{"compound": "Rb₆H₄ClF", "space_group": "#12", "method": "DFT-PBEsol", "remark": "without LO-TO splitting", "maximum zone-center phonon frequency (no LO-TO splitting) [1/cm]": 714}
{"compound": "CsKInBi", "space_group": "R3m", "method": "PET-OMAD-S (machine-learned potential)", "wavenumber of the lowest-lying optical phonon at the Brillouin zone centre (negative if imaginary) [1/cm]": 47.96}